{"compound": "chalcopyrite BeSiAs₂", "space_group": "I-42d", "method": "r2SCAN", "magnetization M [μB/atom]": 0.0}
{"compound": "carbon diselenide (CSe₂)", "space_group": "Cmce", "system": "(012) face", "method": "r2SCAN+rVV10", "surface energy per unit area [J/m2]": 0.1}